Task: estimate the DFT code (PBE) result for the Σ5(210) symmetric tilt grain boundary of Fe with segregated S and Y.
Answer: GB energy -1.86 J m⁻², energy change on solute segregation -1.96 eV per solute and GB excess volume 2.01 Å

Task: estimate the PBE result for Th2ZrNi4(0 1 0) surface (Immm) (spin-unpolarized).
Answer: WF 2.8 eV

Task: estimate the VASP (PBEsol with hybrid band edges) result for BP doped to 10^20.35 cm⁻³ with silicon, grown at 1100 °C in 10^−1 bar of hydrogen with the anion chemical potential a fraction 0.5 of the way from the anion-poor to the anion-rich limit, and subsequently annealed at 700 °C (remark: in holes, at the solubility limit).
Answer: log10 doping limit (cm⁻³) 17.94

Task: estimate the DFT code (PBEsol) result for TiN: the TiN(001) surface with 2 O and 1 H added, and 1 N removed, structure ea1185.
Answer: energy referenced to the starting point 0.14 eV

Q: What does r2SCAN give for the (0001) surface of AcPdGe (P-6m2)?
A: The surface energy σ is 1.3 J m⁻².

Task: estimate the r2SCAN+rVV10 result for Ba3NiRh (R3m).
Answer: maximum on-site magnetic moment 0.09 Bohr magnetons, volume magnetization μ_0M 0.06 T, absolute value of the spin polarization at E_F 6 % and energy of the lowest non-ferromagnetic order relative to the ferromagnetic state 72 meV per magnetic atom

Q: What does PBEsol give for diamond C(111) (θ_F = ⅔ ML, θ_H = ⅓ ML) under an applied strain of −3%?
A: The ΔE of the grafting reaction is 0.716 eV per site.

Task: estimate the r2SCAN result for YBiF6 (Pmn21).
Answer: net magnetic moment μ 0.0 μB per atom